DFT results

Q: What does DFT-PBEsol give for MgZn2Sb2 (P-3m1)?
A: The formation energy is -0.11 eV/atom.

Task: estimate the PET-MAD-S 1.6 (machine-learned potential) result for Hg6S2Te3Se (Cm).
Answer: formation energy -0.19 eV/atom

Q: What does PET-MAD-S 1.6 (machine-learned potential) give for In2Al2N3Sb (Cm)?
A: The formation energy is -0.29 eV/atom.

Task: estimate the hybrid DFT (HSE06) result for PtNi2Si3 (P4/mmm).
Answer: formation energy -0.27 eV/atom

Q: What does PBEsol+SOC give for ReTiMo2Te8 (Pmm2)?
A: The density of states within about 0.4 eV of the Fermi level is 0.586 states/eV per atom and the largest spin moment on one atom is 0.011 μB.

Task: estimate the DFT-PBEsol result for LaYBi2 (R-3m).
Answer: formation energy -1.01 eV/atom

Q: What does DFT-PBEsol give for Li2MgSnSe2Te2 (C2)?
A: The mean electron effective mass is 0.20 m_e.

Q: What does DFT (LDA) give for Ba3P2 (tribarium diphosphide) (P-3m1)?
A: The volume is 33.4 Å³/atom.

Task: estimate the DFT-PBEsol result for CaAl2P2 (R-3m).
Answer: volume 21.0 Å³/atom

Q: What does DFT (r2SCAN) give for wolframite-type gallium orthotantalate ((001) in-plane biaxial strain of +1.2%)?
A: The energy relative to the unstrained cell is 3.518 meV/atom and the mean in-plane stress, positive in tension is 4.337 GPa.

Task: estimate the hybrid DFT (HSE06) result for YCo2B2 (I4/mmm) (remark: doubtful: it includes the strain energy of another functional's geometry).
Answer: formation energy -0.38 eV/atom

Q: What does DFT-PBEsol give for La3AlO (Pm-3m)?
A: The electron-phonon coupling constant λ is 0.298 and the electrons' mean free path at 300 K is 8.361 nm.